Simulation summary

- HfAg2As2O6 [C2/m], electrons: HSE06 + spin-orbit coupling Seebeck coefficient at 900 K (doping 1e+18 per cm³) -570 μV/K, Seebeck coefficient at 900 K (doping 1e+19 per cm³) -373 μV/K, Seebeck coefficient at 900 K (doping 1e+20 per cm³) -188 μV/K, Seebeck coefficient at 900 K (doping 1e+21 per cm³) -70 μV/K
- BaSn2O4H2 [P2_1/m], electrons: r2SCAN + spin-orbit coupling Seebeck coefficient at 900 K (doping 1e+18 per cm³) -688 μV/K, Seebeck coefficient at 900 K (doping 1e+19 per cm³) -490 μV/K, Seebeck coefficient at 900 K (doping 1e+20 per cm³) -296 μV/K, Seebeck coefficient at 900 K (doping 1e+21 per cm³) -127 μV/K
- wurtzite BeSe [P6_3mc], holes: r2SCAN + spin-orbit coupling Seebeck coefficient at 900 K (doping 1e+18 per cm³) 635 μV/K, Seebeck coefficient at 900 K (doping 1e+19 per cm³) 438 μV/K, Seebeck coefficient at 900 K (doping 1e+20 per cm³) 251 μV/K, Seebeck coefficient at 900 K (doping 1e+21 per cm³) 103 μV/K
- rock-salt LaAs [Fm-3m], electrons: r2SCAN + spin-orbit coupling (remark: The undoped crystal's own electrons and holes change the coefficient by 10 μV/K or more up to 10¹⁹ per cm³ at 300 K, up to 10²⁰ at 600 K and up to 10²⁰ at 900 K, and the second set's often at heavier doping and lower temperature too. Those values hang on the overlap, and on giving electrons and holes the same relaxation time. r2SCAN can close a real gap. HSE06 gives these bands no gap) Seebeck coefficient at 900 K (doping 1e+18 per cm³) -44 μV/K, Seebeck coefficient at 900 K (doping 1e+19 per cm³) -53 μV/K, Seebeck coefficient at 900 K (doping 1e+20 per cm³) -106 μV/K, Seebeck coefficient at 900 K (doping 1e+21 per cm³) -66 μV/K
- SnBa2Te2S2 [P2_1/m], holes: HSE06 + spin-orbit coupling Seebeck coefficient at 900 K (doping 1e+18 per cm³) 580 μV/K, Seebeck coefficient at 900 K (doping 1e+19 per cm³) 384 μV/K, Seebeck coefficient at 900 K (doping 1e+20 per cm³) 199 μV/K, Seebeck coefficient at 900 K (doping 1e+21 per cm³) 64 μV/K
- RhZrP [Pnma], electrons: r2SCAN + spin-orbit coupling (remark: The undoped crystal's own electrons and holes change the coefficient by 10 μV/K or more up to 10²⁰ per cm³ at 300 K, up to 10²⁰ at 600 K and up to 10²¹ at 900 K, and the second set's often at heavier doping and lower temperature too. Those values, of which some even have their sign reversed, hang on the overlap, and on giving electrons and holes the same relaxation time. r2SCAN can close a real gap. HSE06 gives these bands no gap) Seebeck coefficient at 900 K (doping 1e+18 per cm³) -11 μV/K, Seebeck coefficient at 900 K (doping 1e+19 per cm³) -12 μV/K, Seebeck coefficient at 900 K (doping 1e+20 per cm³) -20 μV/K, Seebeck coefficient at 900 K (doping 1e+21 per cm³) -54 μV/K
- BiAl2Se4 [P4/nnc], electrons: HSE06 + spin-orbit coupling Seebeck coefficient at 900 K (doping 1e+18 per cm³) -708 μV/K, Seebeck coefficient at 900 K (doping 1e+19 per cm³) -510 μV/K, Seebeck coefficient at 900 K (doping 1e+20 per cm³) -310 μV/K, Seebeck coefficient at 900 K (doping 1e+21 per cm³) -97 μV/K
- CaBi2Ta2O9 [Cmc21], holes: HSE06 + spin-orbit coupling Seebeck coefficient at 900 K (doping 1e+18 per cm³) 843 μV/K, Seebeck coefficient at 900 K (doping 1e+19 per cm³) 645 μV/K, Seebeck coefficient at 900 K (doping 1e+20 per cm³) 447 μV/K, Seebeck coefficient at 900 K (doping 1e+21 per cm³) 249 μV/K
- AsS2 [P-1], holes: r2SCAN + spin-orbit coupling Seebeck coefficient at 900 K (doping 1e+18 per cm³) 761 μV/K, Seebeck coefficient at 900 K (doping 1e+19 per cm³) 562 μV/K, Seebeck coefficient at 900 K (doping 1e+20 per cm³) 365 μV/K, Seebeck coefficient at 900 K (doping 1e+21 per cm³) 171 μV/K
- Bi2BaSe4 [Cmcm], holes: HSE06 + spin-orbit coupling Seebeck coefficient at 900 K (doping 1e+18 per cm³) -131 μV/K, Seebeck coefficient at 900 K (doping 1e+19 per cm³) 110 μV/K, Seebeck coefficient at 900 K (doping 1e+20 per cm³) 317 μV/K, Seebeck coefficient at 900 K (doping 1e+21 per cm³) 142 μV/K
- ZnIn3AsTe4 [P1], electrons: r2SCAN + spin-orbit coupling Seebeck coefficient at 900 K (doping 1e+18 per cm³) -405 μV/K, Seebeck coefficient at 900 K (doping 1e+19 per cm³) -236 μV/K, Seebeck coefficient at 900 K (doping 1e+20 per cm³) -158 μV/K
- ZnMgSrF6 [P-31c], holes: HSE06 + spin-orbit coupling (remark: The holes are so heavy that they may hop rather than move in bands, which the calculation assumes) Seebeck coefficient at 900 K (doping 1e+18 per cm³) 898 μV/K, Seebeck coefficient at 900 K (doping 1e+19 per cm³) 700 μV/K, Seebeck coefficient at 900 K (doping 1e+20 per cm³) 501 μV/K, Seebeck coefficient at 900 K (doping 1e+21 per cm³) 302 μV/K
- ZnSrSbF [P4/nmm], electrons: HSE06 + spin-orbit coupling Seebeck coefficient at 900 K (doping 1e+18 per cm³) -105 μV/K, Seebeck coefficient at 900 K (doping 1e+19 per cm³) -202 μV/K, Seebeck coefficient at 900 K (doping 1e+20 per cm³) -108 μV/K
- VO5As [Pnma], holes: HSE06 + spin-orbit coupling Seebeck coefficient at 900 K (doping 1e+18 per cm³) 812 μV/K, Seebeck coefficient at 900 K (doping 1e+19 per cm³) 613 μV/K, Seebeck coefficient at 900 K (doping 1e+20 per cm³) 415 μV/K, Seebeck coefficient at 900 K (doping 1e+21 per cm³) 216 μV/K
- SnCdYb [P-62m], holes: r2SCAN + spin-orbit coupling (remark: The undoped crystal's own electrons and holes change the coefficient by 10 μV/K or more up to 10²¹ per cm³ at 300 K, up to 10²¹ at 600 K and up to 10²¹ at 900 K, and the second set's often at heavier doping and lower temperature too. Those values, of which some even have their sign reversed, hang on the overlap, and on giving electrons and holes the same relaxation time. r2SCAN can close a real gap) Seebeck coefficient at 900 K (doping 1e+18 per cm³) -100 μV/K, Seebeck coefficient at 900 K (doping 1e+19 per cm³) -101 μV/K, Seebeck coefficient at 900 K (doping 1e+20 per cm³) -102 μV/K, Seebeck coefficient at 900 K (doping 1e+21 per cm³) -112 μV/K
- Sn2HgMgAs4 [I-4], electrons: r2SCAN + spin-orbit coupling (remark: The undoped crystal's own electrons and holes change the coefficient by 10 μV/K or more up to 10¹⁸ per cm³ at 600 K and up to 10¹⁸ at 900 K, and the second set's often at heavier doping and lower temperature too. Those values hang on the gap, and on giving electrons and holes the same relaxation time. r2SCAN usually makes a gap too narrow. HSE06 gives these bands a gap of 0.41 eV) Seebeck coefficient at 900 K (doping 1e+18 per cm³) -87 μV/K, Seebeck coefficient at 900 K (doping 1e+19 per cm³) -101 μV/K